Simulation summary

Sr₂CaMg₃(110) (P4/mmm), 5.7 Å film; DFT-PBEsol; calculated band gap 0.00 eV
La₅AgSn₂ (I4/mmm), neutral La-on-Ag antisite defect, 32-atom cell, from the pure elements; r²SCAN+SOC (remark: doubtful: it includes the strain energy of another functional's geometry); formation energy -0.67 eV
SrGaSi(112̄0) (P6̄m2), 16.6 Å film; DFT-HSE06; density of states within about 0.2 eV of the Fermi level 0.245 states/eV per atom
MgLa14Bi (P4/mmm), neutral Mg-on-La antisite (site 5 of 5), 32-atom cell, from the pure elements; DFT-HSE06 (remark: doubtful: it includes the strain energy of another functional's geometry); formation energy -0.13 eV
TaNi3 (Pm-3n), Cu substituting for Ni, 1 in 24; DFT-r2SCAN; lattice constant a 4.613 Å; mean distance from the doped site to its 14 nearest neighbours 2.682 Å; change in volume per atom 0.251 %
ordered Mg₀.₄Cd₀.₆S₀.₆Se₀.₄(100) (Imm2), 8.3 Å film; AM05; ionization potential 5.84 eV
CsRbMgFeH6 (P3m1); DFT-r2SCAN; volume 15.7 Å³ per atom
CsPdTe(010) (C2/m), 6.9 Å film; DFT-HSE06; calculated smallest direct gap 0.955 eV
ScInSe2 (R3m), Br substituting for Se (site 2 of 2), 1 in 14; DFT-r2SCAN; lattice constant a 3.863 Å; lattice constant c 24.82 Å; mean distance from the doped site to its 3 nearest neighbours 2.814 Å
TiIr2 (Cmmm), (100) surface, 7.7 Å film; DFT-HSE06; work function 4.77 eV
Ti₂VSi₂Ge(010) (Cmmm), 6.4 Å film; DFT-PBEsol; work function 3.81 eV
NbW₃Se₆Te₂ (P3m1), Sb atom occupying a Te lattice site (site 1 of 2), 1 in 8; optB88-vdW; density of states within about 0.4 eV of the Fermi level 0.365 states/eV per atom